Compound  Space group  Case  Method  Remark  Result
SrSbVO5  P-1  -1% biaxial strain in the (100) plane  DFT (PBEsol)  -  harmonic average of the effective mass of holes over crystal directions 1.626 m0; E(ε) − E(0) 0.990 meV per atom; average in-plane normal stress (+ tensile, − compressive) -0.807 GPa
KNiO6I  P312  +2.4% uniaxial strain along [0001]  mTASK  doubtful  harmonic average of the effective mass of holes over crystal directions 4.683 m0
Cd3GeO4  P1, No. 1  -  PBEsol+D3(BJ)  -  harmonic average of the effective mass of holes over crystal directions 0.583 m0
BaBiSe2F  P4/nmm  -  hybrid DFT (HSE06)  doubtful: two programs disagree under PBEsol  harmonic average of the effective mass of holes over crystal directions 0.239 m0
Mg2CdHgSeTe3  Pm  -  DFT (PBEsol)  -  harmonic average of the effective mass of holes over crystal directions 0.301 m0
Nb2MoO8  Cmm2, No. 35  ε_biax = +2% in the (001) plane  DFT (PBEsol)  -  harmonic average of the effective mass of holes over crystal directions 2.480 m0; average in-plane normal stress (+ tensile, − compressive) 9.223 GPa
Mg2Cd3S3Se2  Imm2  +1% uniaxial strain along [001]  DFT (PBEsol)  -  harmonic average of the effective mass of holes over crystal directions 0.428 m0; E(ε) − E(0) 0.171 meV per atom; uniaxial stress σ (positive in tension) 0.246 GPa
BN  Fmm2  +1.5% shear strain between [100] and [010]  DFT-LDA  -  harmonic average of the effective mass of holes over crystal directions 0.894 m0; E(ε) − E(0) 0.087 meV per atom; shear stress σ_s 0.215 GPa
GdAgOSe  P4/nmm, No. 129  -  PBEsol+U  -  harmonic average of the effective mass of holes over crystal directions 0.390 m0; maximum site-projected spin moment 6.853 μ_B
Rb2NiBr5  I4mm  -  DFT (r2SCAN)  doubtful  harmonic average of the effective mass of holes over crystal directions 1.646 m0
Cs2NaBiBr6  Fm-3m, No. 225  -  DFT (PBEsol)  -  harmonic average of the effective mass of holes over crystal directions 1.849 m0; Voigt–Reuss–Hill shear modulus 8.25 GPa; modulus of elasticity (Hill average) 21.29 GPa; C11 36.32 GPa; C12 7.17 GPa
BaSCl  C2/m, No. 12  -  DFT-LDA  doubtful  harmonic average of the effective mass of holes over crystal directions 1.355 m0